Simulation summary

Calculations on Ti₂MoNi in No. 123 with r2SCAN meta-GGA yield a basal-plane ρλ of 7.762 10⁻¹⁶ Ω m² and a c-axis resistivity–mean free path product of 15.25 10⁻¹⁶ Ω m².

Calculations on Sr₂PdAgP₂ in No. 187 with DFT (PBEsol) yield a basal-plane ρλ of 18.43 10⁻¹⁶ Ω m², a c-axis resistivity–mean free path product of 9083 10⁻¹⁶ Ω m², an isotropic Poisson ratio (VRH) of 0.273, a longitudinal acoustic velocity (polycrystalline average) of 4.695 km/s, a transverse wave speed cT in a polycrystalline solid of 2.622 km/s and an elastic Debye temperature θD of 310.2 K.